DFT results

Ba5Ta4O15 [#164], potassium atom occupying a barium lattice site, site 1a at 0 0 0, in the growth that favours it most by r2SCAN with HSE06 band edges (remark: further charges may be stable) -> formation energy with Fermi level in mid gap -0.03 eV
BaSiN2 [#64], silicon on the nitrogen site, site 8f at 0 0.1 0.42, in the growth that favours it most by r2SCAN with HSE06 band edges (remark: further charges may be stable) -> formation energy with Fermi level in mid gap 4.30 eV
6H-zinc sulphide, indium atom occupying a zinc lattice site, site 2b at 1/3 2/3 0.17, in the growth that favours it most by r2SCAN with HSE06 band edges (remark: further charges may be stable) -> formation energy with Fermi level in mid gap 0.16 eV
gahnite (zinc aluminate), zinc self-interstitial, in the growth that favours it most by r2SCAN with HSE06 band edges (remark: further charges may be stable) -> formation energy with Fermi level in mid gap 3.56 eV